First-principles data

Calculations on glassy In$_{18.1}$Ga$_{13.1}$Zn$_{11}$O$_{57.8}$ with r²SCAN (remark: a learned potential made the glass) yield an ε$_{s}$ of 14.6.